DFT results

a-InGaZnO₄ (low density, 4.75 g/cc), In atom (bonded to 5 O; 2.65 Å from the defect) at interstitial H (charge +1; as a hydroxyl; nearest metals Zn at 2.5 Å, Ga at 2.6 Å, Zn at 2.6 Å, In at 2.6 Å and In at 2.8 Å)
functional: r²SCAN
remark: not checked against measurements; a learned potential made the glass; without the cell's charged background, about 0.2 eV higher per unit of positive charge; with the core hole its sign may differ
initial-state In 1s binding-energy shift (relative to its element's mean in the defect-free film): -0.07 eV
initial-state In 1s binding-energy shift (relative to the same atom without the defect): 0.28 eV

amorphous In-Ga-Zn oxide (In:Ga:Zn = 1:2:1), In atom (with a share of the trapped electrons; neighbours O at 2.09, 2.10, 2.17 and 2.62 Å; nearest metal In at 2.73 Å; 3.89 Å from the defect) at an O vacancy holding one H (charge -1; as H on metal; the missing O was bonded to 1 Ga and 3 Zn; nearest metals Zn at 1.7 Å, Zn at 1.8 Å, Zn at 2.3 Å, Ga at 2.8 Å and In at 3.5 Å)
functional: r²SCAN
remark: not checked against measurements; a learned potential made the glass; metals trap two of the electrons, and in HSE06 such forms are almost never as stable as charge +1; without the cell's charged background, about 0.2 eV higher per unit of positive charge; with the core hole its sign may differ
initial-state In 1s binding-energy shift (relative to its element's mean in the defect-free film): 0.11 eV
initial-state In 1s binding-energy shift (relative to the same atom without the defect): 0.00 eV

a-In₂O₃, In atom (bonded to 6 O; 3.53 Å from the defect) at interstitial H (charge +1; as a hydroxyl; nearest metals In at 2.6 Å, In at 2.6 Å, In at 2.8 Å, In at 2.8 Å and In at 3.5 Å)
functional: r²SCAN
remark: not checked against measurements; a learned potential made the glass; without the cell's charged background, about 0.2 eV higher per unit of positive charge; with the core hole its sign may differ
initial-state In 1s binding-energy shift (relative to its element's mean in the defect-free film): -0.04 eV
initial-state In 1s binding-energy shift (relative to the same atom without the defect): -0.04 eV

In-Ga-Zn oxide (amorphous, 4:2:3 metal atomic ratio), In atom (bonded to 6 O; 3.81 Å from the defect) at an O vacancy (charge 0; the missing O was bonded to 2 In and 2 Ga; nearest metals Ga at 1.5 Å, Ga at 1.9 Å, In at 2.4 Å, In at 2.5 Å and Zn at 3.5 Å)
functional: r²SCAN
remark: not checked against measurements; a learned potential made the glass; it may ionize in a larger cell; with the core hole its sign may differ
initial-state In 1s binding-energy shift (relative to its element's mean in the defect-free film): 0.20 eV
initial-state In 1s binding-energy shift (relative to the same atom without the defect): 0.18 eV

amorphous In-Ga-Zn oxide (In:Ga:Zn = 4:1:1), In atom (bonded to 6 O; 3.32 Å from the defect) at an O vacancy holding one H (charge -1; as H on metal; the missing O was bonded to 3 In and 1 Ga; nearest metals In at 1.6 Å, In at 1.7 Å, In at 2.5 Å, In at 3.3 Å and In at 3.4 Å)
functional: r²SCAN
remark: not checked against measurements; a learned potential made the glass; it may ionize in a larger cell; metals trap two of the electrons, and in HSE06 such forms are almost never as stable as charge +1; without the cell's charged background, about 0.2 eV higher per unit of positive charge; with the core hole its sign may differ
initial-state In 1s binding-energy shift (relative to its element's mean in the defect-free film): 0.03 eV
initial-state In 1s binding-energy shift (relative to the same atom without the defect): -0.09 eV

In-Ga-Zn oxide (amorphous, 3:1:2 metal atomic ratio), In atom (bonded to 5 O and 1 H; to 5 O without the defect; 1.92 Å from the defect) at interstitial H (charge -1; as H on metal; nearest metals Zn at 1.7 Å, In at 1.9 Å, Ga at 2.4 Å, Zn at 3.2 Å and In at 3.3 Å)
functional: r²SCAN
remark: not checked against measurements; a learned potential made the glass; usually not the lowest form at this charge; without the cell's charged background, about 0.2 eV higher per unit of positive charge; with the core hole its sign may differ
initial-state In 1s binding-energy shift (relative to its element's mean in the defect-free film): 0.12 eV
initial-state In 1s binding-energy shift (relative to the same atom without the defect): -0.29 eV

In-Ga-Zn oxide (amorphous, 10:1:1 metal atomic ratio), In atom (bonded to 4 O and 1 H; to 5 O without the defect; 2.08 Å from the defect) at an O vacancy holding one H (charge -1; as H on metal; the missing O was bonded to 3 In; nearest metals In at 2.1 Å, In at 2.1 Å, In at 3.1 Å, In at 3.6 Å and Ga at 3.7 Å)
functional: r²SCAN
remark: not checked against measurements; a learned potential made the glass; it may ionize in a larger cell; metals trap two of the electrons, and in HSE06 such forms are almost never as stable as charge +1; includes a lasting rearrangement of the glass; without the cell's charged background, about 0.2 eV higher per unit of positive charge; with the core hole its sign may differ
initial-state In 1s binding-energy shift (relative to its element's mean in the defect-free film): 0.30 eV
initial-state In 1s binding-energy shift (relative to the same atom without the defect): 0.47 eV

amorphous In-Ga-Zn oxide (In:Ga:Zn = 5:1:3), In atom (bonded to 5 O; 2.87 Å from the defect) at interstitial H (charge +1; as a hydroxyl; nearest metals Zn at 2.2 Å, Ga at 2.4 Å, In at 2.5 Å, In at 2.8 Å and In at 2.9 Å)
functional: r²SCAN
remark: not checked against measurements; a learned potential made the glass; without the cell's charged background, about 0.2 eV higher per unit of positive charge; with the core hole its sign may differ
initial-state In 1s binding-energy shift (relative to its element's mean in the defect-free film): 0.02 eV
initial-state In 1s binding-energy shift (relative to the same atom without the defect): 0.05 eV

amorphous In-Ga-Zn oxide (In:Ga:Zn = 2:1:1), In atom (bonded to 5 O and 1 H; to 5 O without the defect; 2.28 Å from the defect) at an O vacancy holding two H (charge 0; as two H on metals; the missing O was bonded to 3 In and 1 Zn; nearest metals In at 2.0 Å, In at 2.2 Å, In at 2.3 Å, Zn at 3.1 Å and Ga at 3.6 Å)
functional: r²SCAN
remark: not checked against measurements; a learned potential made the glass; with the core hole its sign may differ
initial-state In 1s binding-energy shift (relative to its element's mean in the defect-free film): 0.25 eV
initial-state In 1s binding-energy shift (relative to the same atom without the defect): 0.37 eV

In-Ga-Zn oxide (amorphous, 3:1:1 metal atomic ratio), In atom (bonded to 6 O; 3.43 Å from the defect) at an O vacancy (charge +2; the missing O was bonded to 3 In; nearest metals In at 2.2 Å, In at 2.2 Å, In at 2.7 Å, In at 3.4 Å and In at 3.6 Å)
functional: r²SCAN
remark: not checked against measurements; a learned potential made the glass; includes a lasting rearrangement of the glass; without the cell's charged background, about 0.2 eV higher per unit of positive charge; with the core hole its sign may differ
initial-state In 1s binding-energy shift (relative to its element's mean in the defect-free film): 0.29 eV
initial-state In 1s binding-energy shift (relative to the same atom without the defect): 0.20 eV

In-Ga-Zn oxide (amorphous, 5:1:6 metal atomic ratio), In atom (bonded to 5 O and 1 H; to 6 O without the defect; 2.30 Å from the defect) at an O vacancy holding one H (charge +1; as H on metal; the missing O was bonded to 4 In; nearest metals In at 1.9 Å, In at 2.3 Å, In at 2.3 Å, In at 2.4 Å and In at 3.8 Å)
functional: r²SCAN
remark: not checked against measurements; a learned potential made the glass; without the cell's charged background, about 0.2 eV higher per unit of positive charge; with the core hole its sign may differ
initial-state In 1s binding-energy shift (relative to its element's mean in the defect-free film): 0.34 eV
initial-state In 1s binding-energy shift (relative to the same atom without the defect): 0.27 eV